1. c-BN: r²SCAN (remark: doubtful: it includes the strain energy of another functional's geometry) energy difference ΔE with respect to the P63/mmc phase 55.10 meV per atom